Calculated properties

According to LDA, rhombohedral GaAlAsBi (R3m) has an electronic density of states near the Fermi level (within about 0.4 eV) of 0.099 states/eV per atom.

According to vdW-DF, ScNbSi2 (Pmn21) has a calculated VBM–CBM gap of 0.00 eV.

At the RPBE level, Al2PAs (R3m) shows an average ε∞ of 8.529, a n∞ (orientational average) of 2.920 and a birefringence Δn (ne − no) of 0.000.

According to SevenNet-0+D3(BJ) (machine-learned potential), Hf4Sn2SiGeO16 (Pmmm) has a Hill-averaged shear modulus GH of 95.02 GPa, a modulus of elasticity (Hill average) of 247.8 GPa, a frequency of the highest optical mode at Γ in the computed cell of 777.8 1/cm, a ΔE_mix vs. Immm Hf2SnSiO8 and Immm Hf2SnGeO8 of 2.076 meV per atom, a Voigt-Reuss-Hill Poisson ratio ν_VRH of 0.304 and a longitudinal wave speed cL in a polycrystal of 6.549 km/s.